DFT results

LaScO2S in P4mm | r²SCAN | average QTAIM atomic volume of La: 19.4 Å³ | average QTAIM atomic volume of Sc: 9.6 Å³ | average QTAIM atomic volume of O: 15.0 Å³ | average QTAIM atomic volume of S: 32.7 Å³
Cs2K2IrO6 in C2/m | r²SCAN | average QTAIM atomic volume of Cs: 33.7 Å³ | average QTAIM atomic volume of K: 19.2 Å³ | average QTAIM atomic volume of Ir: 9.9 Å³ | average QTAIM atomic volume of O: 16.1 Å³
La4IrSe3 in Cmmm | r2SCAN+rVV10 | average QTAIM atomic volume of La: 22.9 Å³ | average QTAIM atomic volume of Ir: 34.5 Å³ | average QTAIM atomic volume of Se: 33.4 Å³
anhydrous carnotite (KUVO6) | r²SCAN | average QTAIM atomic volume of K: 21.2 Å³ | average QTAIM atomic volume of U: 14.1 Å³ | average QTAIM atomic volume of V: 7.1 Å³ | average QTAIM atomic volume of O: 16.6 Å³
C4H6N6O5 in P2_1 | r2SCAN+rVV10 | average QTAIM atomic volume of C: 6.3 Å³ | average QTAIM atomic volume of H: 4.9 Å³ | average QTAIM atomic volume of O: 16.3 Å³ | average QTAIM atomic volume of N: 10.0 Å³
Y6Ge2BiTe3 in C2/m | r2SCAN+rVV10 | average QTAIM atomic volume of Y: 16.8 Å³ | average QTAIM atomic volume of Ge: 36.5 Å³ | average QTAIM atomic volume of Bi: 41.7 Å³ | average QTAIM atomic volume of Te: 41.5 Å³
V6AuGa in C2/m | r²SCAN | average QTAIM atomic volume of V: 12.6 Å³ | average QTAIM atomic volume of Au: 21.5 Å³ | average QTAIM atomic volume of Ga: 15.2 Å³
Co5Rh in Cmmm | r²SCAN | average QTAIM atomic volume of Co: 10.8 Å³ | average QTAIM atomic volume of Rh: 15.1 Å³
LiAgIn2I4 in P2/m | r2SCAN+rVV10 | average QTAIM atomic volume of Li: 4.4 Å³ | average QTAIM atomic volume of Ag: 21.3 Å³ | average QTAIM atomic volume of In: 31.3 Å³ | average QTAIM atomic volume of I: 44.9 Å³
TlSn2VBr8 in P-1 | r2SCAN+U+rVV10 | average QTAIM atomic volume of Tl: 33.0 Å³ | average QTAIM atomic volume of Sn: 25.7 Å³ | average QTAIM atomic volume of V: 10.3 Å³ | average QTAIM atomic volume of Br: 35.1 Å³
Ba2ScTaSe6 in Fm-3m | r2SCAN+rVV10 | average QTAIM atomic volume of Ba: 28.5 Å³ | average QTAIM atomic volume of Sc: 10.2 Å³ | average QTAIM atomic volume of Ta: 12.7 Å³ | average QTAIM atomic volume of Se: 32.1 Å³
La2PuTaN5 in Cmc21 | r²SCAN | average QTAIM atomic volume of La: 19.0 Å³ | average QTAIM atomic volume of Pu: 16.4 Å³ | average QTAIM atomic volume of Ta: 11.5 Å³ | average QTAIM atomic volume of N: 14.6 Å³
Rh4InAs3 in Imm2 | r²SCAN | average QTAIM atomic volume of Rh: 16.5 Å³ | average QTAIM atomic volume of In: 17.3 Å³ | average QTAIM atomic volume of As: 16.0 Å³
Ba2RuH6 in Fm-3m | r²SCAN | average QTAIM atomic volume of Ba: 26.3 Å³ | average QTAIM atomic volume of Ru: 17.2 Å³ | average QTAIM atomic volume of H: 9.9 Å³
Sr2CuZn3 in Fmmm | r²SCAN | average QTAIM atomic volume of Sr: 20.8 Å³ | average QTAIM atomic volume of Cu: 25.5 Å³ | average QTAIM atomic volume of Zn: 26.6 Å³
La5Sn2As in I4/mcm | r²SCAN | average QTAIM atomic volume of La: 28.0 Å³ | average QTAIM atomic volume of Sn: 36.8 Å³ | average QTAIM atomic volume of As: 37.5 Å³
Ca2NiPt3Sb4 in P-4m2 | r²SCAN | average QTAIM atomic volume of Ca: 14.9 Å³ | average QTAIM atomic volume of Ni: 16.5 Å³ | average QTAIM atomic volume of Pt: 26.5 Å³ | average QTAIM atomic volume of Sb: 23.8 Å³
Ba2PdPt3Ga4 in P-4m2 | r²SCAN | average QTAIM atomic volume of Ba: 24.1 Å³ | average QTAIM atomic volume of Pd: 21.0 Å³ | average QTAIM atomic volume of Pt: 26.4 Å³ | average QTAIM atomic volume of Ga: 15.5 Å³
Y4ScAg5 in P4/mmm | r²SCAN | average QTAIM atomic volume of Y: 17.1 Å³ | average QTAIM atomic volume of Sc: 12.6 Å³ | average QTAIM atomic volume of Ag: 29.8 Å³
rock-salt AgBr in Fm-3m | r²SCAN | average QTAIM atomic volume of Ag: 20.1 Å³ | average QTAIM atomic volume of Br: 28.3 Å³
SrLaPt8B2 in P6/mmm | r²SCAN | average QTAIM atomic volume of Sr: 15.5 Å³ | average QTAIM atomic volume of La: 20.9 Å³ | average QTAIM atomic volume of Pt: 18.8 Å³ | average QTAIM atomic volume of B: 6.3 Å³
C12H19NO2 in Cc | r2SCAN+rVV10 | average QTAIM atomic volume of C: 7.4 Å³ | average QTAIM atomic volume of H: 6.0 Å³ | average QTAIM atomic volume of O: 16.8 Å³ | average QTAIM atomic volume of N: 10.7 Å³
Sr3LaFe2O8 in Amm2 | r2SCAN+U | average QTAIM atomic volume of Sr: 16.0 Å³ | average QTAIM atomic volume of La: 18.3 Å³ | average QTAIM atomic volume of Fe: 7.0 Å³ | average QTAIM atomic volume of O: 13.4 Å³
AgIn3Sn2 in Cmmm | r²SCAN | average QTAIM atomic volume of Ag: 21.5 Å³ | average QTAIM atomic volume of In: 25.7 Å³ | average QTAIM atomic volume of Sn: 26.7 Å³
C15H8Cl4N2O in P-1 | r2SCAN+rVV10 | average QTAIM atomic volume of C: 9.1 Å³ | average QTAIM atomic volume of H: 5.7 Å³ | average QTAIM atomic volume of O: 18.4 Å³ | average QTAIM atomic volume of N: 14.2 Å³ | average QTAIM atomic volume of Cl: 29.3 Å³
NiCu3 in Fm-3m | r²SCAN | average QTAIM atomic volume of Ni: 11.4 Å³ | average QTAIM atomic volume of Cu: 11.1 Å³
Ag2RhGa in P4/mmm | r²SCAN | average QTAIM atomic volume of Ag: 15.7 Å³ | average QTAIM atomic volume of Rh: 17.4 Å³ | average QTAIM atomic volume of Ga: 13.3 Å³
Fr2NaInBr6 in Fm-3m | r2SCAN+rVV10 | average QTAIM atomic volume of Fr: 43.1 Å³ | average QTAIM atomic volume of Na: 9.2 Å³ | average QTAIM atomic volume of In: 14.8 Å³ | average QTAIM atomic volume of Br: 38.7 Å³
L10 PdZn in P4/mmm | r²SCAN | average QTAIM atomic volume of Pd: 16.6 Å³ | average QTAIM atomic volume of Zn: 11.2 Å³
Zn4Ga5Al2 in C2/m | r²SCAN | average QTAIM atomic volume of Zn: 16.9 Å³ | average QTAIM atomic volume of Ga: 18.7 Å³ | average QTAIM atomic volume of Al: 13.3 Å³
ordered Ba2CrW0.5Mo0.5O6 in R-3m | r2SCAN+U | average QTAIM atomic volume of Ba: 20.4 Å³ | average QTAIM atomic volume of Cr: 7.9 Å³ | average QTAIM atomic volume of W: 8.5 Å³ | average QTAIM atomic volume of Mo: 10.3 Å³ | average QTAIM atomic volume of O: 12.0 Å³
MgCo3Ga2 in P4/mmm | r²SCAN | average QTAIM atomic volume of Mg: 5.2 Å³ | average QTAIM atomic volume of Co: 15.1 Å³ | average QTAIM atomic volume of Ga: 12.2 Å³